| crystal | space group | system | functional | remark | result |
|---|---|---|---|---|---|
| a shorted capacitor of polar (Pca21) Hf0.5Zr0.5O2 (001) between RhAl(110) electrodes | - | 8 cation planes thick, ordered alloy, CsCl-type RhAl strained to fit the film, abrupt single-domain model, polarization counted from cubic fluorite, planes counted from the interface that the polarization points away from | r²SCAN+rVV10 | not checked against measurements | density of states at the Fermi level in cation plane 7 0.0042 per eV per cation; density of states at the Fermi level in cation plane 8 0.080 per eV per cation |
| ferroelectric orthorhombic HfO2 | - | Ta_Hf defect, net spin 1 μB at charge -2 and 0 μB at charge -3, in a metastable form at charge -3 | r²SCAN | one charge is never the lowest (negative U); such values missed their lab check | relaxation energy (charge -2, from the geometry of charge -3) 1.15 eV; Huang Rhys factor (charge -2, from the geometry of charge -3) 44; effective phonon energy (charge -2, along the -2/-3 configuration coordinate) 21 meV; relaxation energy (charge -3, from the geometry of charge -2) 0.95 eV; Huang Rhys factor (charge -3, from the geometry of charge -2) 45; effective phonon energy (charge -3, along the -2/-3 configuration coordinate) 16 meV |
| ligand dissociation Zn(C2H5)(acac)* → acac* + Zn(C2H5)* on the (111) facet of Rh | - | acac: acetylacetonate | RPBE//rev-vdW-DF2 | the reactant is unbound in this method, so this means little | activation barrier from the adsorbed reactant 0.01 eV |
| InGaZnO4 | P2/m | Sn on In's site next to a vacancy of In, Ga and Zn ordered in rows, charge -1, spin 1/2, on the In site with 6 O at a mean 2.19 Å and the In site with 6 O at a mean 2.19 Å, about C1 symmetry | DD-PBE0 on HSE06 geometries | - | net spin on all the Ga atoms 0.00 electrons; net spin on all the In atoms -0.01 electrons; net spin on all the O atoms 1.00 electrons; net spin on all the Sn atoms 0.00 electrons; net spin on all the Zn atoms 0.01 electrons |
| (001)-oriented polar orthorhombic Hf0.5Zr0.5O2 (space group Pca2_1) between short-circuited titanium-terminated TiN(111) electrodes | - | 8 cation planes thick, ordered alloy, rock-salt TiN strained to fit the film, abrupt single-domain model, polarization counted from cubic fluorite, with 1/2 O added for each outermost cation at its top interface | r²SCAN+rVV10 | not checked against measurements | difference between the polarities in the two interfaces' mean electron barrier (polarized up minus down) 0.07 eV; energy difference between the polarities (polarized up minus down) 0.16 J/m²; voltage on the top electrode that makes both polarities equally stable (to first order) -0.16 V |
| formation of [Ni(C2H3O2)(H2O)5]⁺ from [Ni(H2O)6]²⁺ and C2H3O2⁻ with release of H2O in aqueous solution | - | ligand, in any protonation state: acetate | LC-ωPBE-D3(BJ)/SMD//B3LYP-D4 with no outer waters | the same calculation in ωB97M-V/SMD missed its lab check; the method's mean absolute error on like measurements is 8.8 log units | log10 of the binding constant at 25 °C 7.8 |
| NiAl(110) surface carrying 8.7 adsorbed fluorine atoms per nm², with no adsorbates beforehand | - | reaction HF(g) → F(surface) + 1/2 H2(g), 0.92 nm² cell | RPBE//r²SCAN+rVV10 | r2SCAN+rVV10 missed its lab check; a rebuilt layer, which a real surface needn't reach | mean reaction energy (from zero up to this coverage) -1.11 eV |
| Y | P63/mmc | slip by 1/3[-1-123] on (11-22) | LDA on r²SCAN geometries | not checked against measurements | unstable stacking fault energy (also relaxed sideways) 534 mJ/m² |